SnCdRb2Cl6 (10-10) surface (R-3, no. 148), 4.4 Å thick by HSE06 -> ionization energy 6.93 eV
Na4SnSe4 (P-421c), (001) surface, 14.5 Å film by rVV10 -> ionization energy 5.69 eV
Cd5S3Te2 (100) surface (Imm2, no. 44), 6.5 Å thick by HSE06 -> ionization energy 6.16 eV
NiZrSi (11-20) surface (P6_3mc, no. 186), 4.0 Å thick by HSE06 -> ionization energy 4.22 eV
InPS2Se2 (C2), (100) surface, 14.7 Å film by LDA -> ionization energy 5.94 eV
BiSeI (010) surface (Pnma, no. 62), 6.3 Å thick by r²SCAN+D3(BJ) -> ionization energy 5.76 eV; vs experimental value: BiSeI (Pnma): ionisation energy = 6.3 eV (approximate, BiOI contamination on sample surface)
HgCd2MgTe4, thin (11-20)-oriented layer, approx. thickness 9 Å, Se instead of the outermost Te by LDA -> ionization energy 5.67 eV
Ag2GaBO4 (I-4), (100) surface, 9.7 Å film by r²SCAN+rVV10 -> ionization energy 5.72 eV